Simulation summary

chalcopyrite InGaP2 (#122) was studied in G0W0 from r2SCAN (with r2SCAN's spin-orbit coupling added), where its calculated lowest direct G₀W₀ quasiparticle gap including SOC equals 2.06 eV and its calculated energy of the minimum direct gap above E_g in G₀W₀ with SO coupling equals 0.00 eV.

CsKI2 (#129) was studied in G0W0 from r2SCAN (with r2SCAN's spin-orbit coupling added), where its calculated lowest direct G₀W₀ quasiparticle gap including SOC equals 6.12 eV and its calculated energy of the minimum direct gap above E_g in G₀W₀ with SO coupling equals 0.00 eV.

Within G0W0 from r2SCAN (with r2SCAN's spin-orbit coupling added), ZnGa2SiN4 (#31) is found to have a calculated lowest direct G₀W₀ quasiparticle gap including SOC of 4.49 eV and a calculated energy of the minimum direct gap above E_g in G₀W₀ with SO coupling of 0.05 eV.

α-LiSiON was studied in G0W0 from r2SCAN, where its calculated lowest direct G₀W₀ quasiparticle gap including SOC equals 8.33 eV and its calculated energy of the minimum direct gap above E_g in G₀W₀ with SO coupling equals 0.00 eV.

Within G0W0 from r2SCAN (with r2SCAN's spin-orbit coupling added), LiBiS2 (#62) is found to have a calculated lowest direct G₀W₀ quasiparticle gap including SOC of 2.37 eV and a calculated energy of the minimum direct gap above E_g in G₀W₀ with SO coupling of 0.15 eV.

GeO2 (Pa-3) was studied in G0W0 from r2SCAN (with r2SCAN's spin-orbit coupling added), where its calculated lowest direct G₀W₀ quasiparticle gap including SOC equals 3.38 eV and its calculated energy of the minimum direct gap above E_g in G₀W₀ with SO coupling equals 0.00 eV.

Be2PN3 (#36) was studied in G0W0 from r2SCAN, where its calculated lowest direct G₀W₀ quasiparticle gap including SOC equals 7.33 eV and its calculated energy of the minimum direct gap above E_g in G₀W₀ with SO coupling equals 0.14 eV.

Within G0W0 from r2SCAN (with r2SCAN's spin-orbit coupling added), thallium niobate (#160) is found to have a calculated lowest direct G₀W₀ quasiparticle gap including SOC of 2.77 eV and a calculated energy of the minimum direct gap above E_g in G₀W₀ with SO coupling of 0.15 eV.

Within G0W0 from r2SCAN (with r2SCAN's spin-orbit coupling added), ZnB2S4 (#82) is found to have a calculated lowest direct G₀W₀ quasiparticle gap including SOC of 4.11 eV and a calculated energy of the minimum direct gap above E_g in G₀W₀ with SO coupling of 0.00 eV.

Within G0W0 from r2SCAN (with r2SCAN's spin-orbit coupling added), ZnBeS2 (#160) is found to have a calculated lowest direct G₀W₀ quasiparticle gap including SOC of 4.92 eV and a calculated energy of the minimum direct gap above E_g in G₀W₀ with SO coupling of 0.49 eV.

Within G0W0 from r2SCAN (with r2SCAN's spin-orbit coupling added), ZnGa4ON4 (#36) is found to have a calculated lowest direct G₀W₀ quasiparticle gap including SOC of 3.11 eV and a calculated energy of the minimum direct gap above E_g in G₀W₀ with SO coupling of 0.00 eV.

Within G0W0 from r2SCAN (with r2SCAN's spin-orbit coupling added), ZnBeTe2 (I-42d) is found to have a calculated lowest direct G₀W₀ quasiparticle gap including SOC of 2.95 eV and a calculated energy of the minimum direct gap above E_g in G₀W₀ with SO coupling of 0.04 eV.

Sr4As2O (I4/mmm) was studied in G0W0 from r2SCAN (with r2SCAN's spin-orbit coupling added), where its calculated lowest direct G₀W₀ quasiparticle gap including SOC equals 2.38 eV and its calculated energy of the minimum direct gap above E_g in G₀W₀ with SO coupling equals 0.06 eV.

TaNbO2I4 (#1) was studied in G0W0 from r2SCAN (with r2SCAN's spin-orbit coupling added), where its calculated lowest direct G₀W₀ quasiparticle gap including SOC equals 1.81 eV and its calculated energy of the minimum direct gap above E_g in G₀W₀ with SO coupling equals 0.10 eV.

Na2Pb3Cl8 (#12) was studied in G0W0 from r2SCAN (with r2SCAN's spin-orbit coupling added), where its calculated lowest direct G₀W₀ quasiparticle gap including SOC equals 5.07 eV and its calculated energy of the minimum direct gap above E_g in G₀W₀ with SO coupling equals 0.00 eV.

Within G0W0 from r2SCAN (with r2SCAN's spin-orbit coupling added), ZnBe4Te5 (#82) is found to have a calculated lowest direct G₀W₀ quasiparticle gap including SOC of 3.69 eV and a calculated energy of the minimum direct gap above E_g in G₀W₀ with SO coupling of 0.73 eV.

Cd2P2Se6 (R-3) was studied in G0W0 from r2SCAN (with r2SCAN's spin-orbit coupling added), where its calculated lowest direct G₀W₀ quasiparticle gap including SOC equals 2.41 eV and its calculated energy of the minimum direct gap above E_g in G₀W₀ with SO coupling equals 0.10 eV.

Zn5Te4Se (#156) was studied in G0W0 from r2SCAN (with r2SCAN's spin-orbit coupling added), where its calculated lowest direct G₀W₀ quasiparticle gap including SOC equals 1.50 eV and its calculated energy of the minimum direct gap above E_g in G₀W₀ with SO coupling equals 0.00 eV.

Li5B3C11F2 (#143) was studied in G0W0 from r2SCAN, where its calculated lowest direct G₀W₀ quasiparticle gap including SOC equals 1.00 eV and its calculated energy of the minimum direct gap above E_g in G₀W₀ with SO coupling equals 0.02 eV.

Within G0W0 from r2SCAN (with r2SCAN's spin-orbit coupling added), TlIn5P6 (#157) is found to have a calculated lowest direct G₀W₀ quasiparticle gap including SOC of 1.09 eV and a calculated energy of the minimum direct gap above E_g in G₀W₀ with SO coupling of 0.00 eV.

LiAlC (#62) was studied in G0W0 from r2SCAN, where its calculated lowest direct G₀W₀ quasiparticle gap including SOC equals 1.98 eV and its calculated energy of the minimum direct gap above E_g in G₀W₀ with SO coupling equals 0.00 eV.

Within G0W0 from r2SCAN (with r2SCAN's spin-orbit coupling added), Li4MgTe3 (#166) is found to have a calculated lowest direct G₀W₀ quasiparticle gap including SOC of 3.90 eV and a calculated energy of the minimum direct gap above E_g in G₀W₀ with SO coupling of 0.44 eV.

Within G0W0 from r2SCAN (with r2SCAN's spin-orbit coupling added), Rb2Pd (#225) is found to have a calculated lowest direct G₀W₀ quasiparticle gap including SOC of 1.86 eV and a calculated energy of the minimum direct gap above E_g in G₀W₀ with SO coupling of 0.16 eV.

MgGeTeO6 (#149) was studied in G0W0 from r2SCAN (with r2SCAN's spin-orbit coupling added), where its calculated lowest direct G₀W₀ quasiparticle gap including SOC equals 3.00 eV and its calculated energy of the minimum direct gap above E_g in G₀W₀ with SO coupling equals 0.00 eV.

Li4In3AlSi4 (#215) was studied in G0W0 from r2SCAN (with r2SCAN's spin-orbit coupling added), where its calculated lowest direct G₀W₀ quasiparticle gap including SOC equals 0.78 eV and its calculated energy of the minimum direct gap above E_g in G₀W₀ with SO coupling equals 0.02 eV.

Within G0W0 from r2SCAN (with r2SCAN's spin-orbit coupling added), Be2Si2As3P (#5) is found to have a calculated lowest direct G₀W₀ quasiparticle gap including SOC of 1.89 eV and a calculated energy of the minimum direct gap above E_g in G₀W₀ with SO coupling of 0.07 eV.

HfTiO4 (C2/c) was studied in G0W0 from r2SCAN (with r2SCAN's spin-orbit coupling added), where its calculated lowest direct G₀W₀ quasiparticle gap including SOC equals 5.24 eV and its calculated energy of the minimum direct gap above E_g in G₀W₀ with SO coupling equals 0.10 eV.

Within G0W0 from r2SCAN (with r2SCAN's spin-orbit coupling added), K2TaNbO6 (#160) is found to have a calculated lowest direct G₀W₀ quasiparticle gap including SOC of 4.02 eV and a calculated energy of the minimum direct gap above E_g in G₀W₀ with SO coupling of 0.00 eV.

In4AsP3 (#31) was studied in G0W0 from r2SCAN (with r2SCAN's spin-orbit coupling added), where its calculated lowest direct G₀W₀ quasiparticle gap including SOC equals 1.18 eV and its calculated energy of the minimum direct gap above E_g in G₀W₀ with SO coupling equals 0.00 eV.

Within G0W0 from r2SCAN (with r2SCAN's spin-orbit coupling added), Cd2TeS (P-4m2) is found to have a calculated lowest direct G₀W₀ quasiparticle gap including SOC of 1.42 eV and a calculated energy of the minimum direct gap above E_g in G₀W₀ with SO coupling of 0.00 eV.

Within G0W0 from r2SCAN (with r2SCAN's spin-orbit coupling added), HgZnTe2 (#122) is found to have a calculated lowest direct G₀W₀ quasiparticle gap including SOC of 0.86 eV and a calculated energy of the minimum direct gap above E_g in G₀W₀ with SO coupling of 0.00 eV.

Within G0W0 from r2SCAN (with r2SCAN's spin-orbit coupling added), Tl6Ti2O6S (P21/m) is found to have a calculated lowest direct G₀W₀ quasiparticle gap including SOC of 2.47 eV and a calculated energy of the minimum direct gap above E_g in G₀W₀ with SO coupling of 0.37 eV.